Calculated properties

## Si₃C₂Ge in Cm, +0.75% equibiaxial strain in (001)
DFT (r2SCAN) results
N(E) within ~0.4 eV of EF: 0.105 states/eV per atom
strain energy: 0.957 meV/atom
mean biaxial stress (tension positive): 1.679 GPa

## Nb₂Ti₄C₃N₃ in Pm
DFT-PBEsol results
N(E) within ~0.4 eV of EF: 0.335 states/eV per atom

## TiVSi4 in F222
DFT-PBE results
unit-cell parameter a: 4.692 angstrom
length of lattice vector b: 8.126 angstrom
lattice parameter c: 8.461 angstrom
crystallographic density Dx: 4.348 g/cc
mean distance to the closest neighbouring atom: 2.502 angstrom
d_min(Ti–first shell): 2.521 angstrom

## TaCoAl2 in P4/mmm
PET-OMat-S (machine-learned potential) results
B0: 157 GPa

## HfSn₄Ge₃ in P3m1
rSCAN results
remark: doubtful: it includes the strain energy of another functional's geometry
ΔHf: 0.23 eV per atom

## cubic BaF₂
WC results
ΔHf: -3.92 eV per atom
experimental value: formation enthalpy -286 kcal/mol, or -4.134 eV/atom (298 K)

## Bi₄Sb₂Te₉, 2D sheet
MACE-MPA-0 (machine-learned potential) results
ΔHf: -0.23 eV per atom

## CuAu-I ordered GaInAs₂, +1.6% equibiaxial strain in (001)
hybrid DFT (HSE06) results
calculated Eg^dir: 0.587 eV
experimental value: Ga0.5In0.5As (alloy, F-43m): band gap 0.72 eV (polycrystal, 300 K, direct, n = 5e16 to 2.5e18 cm-3, photoconductivity)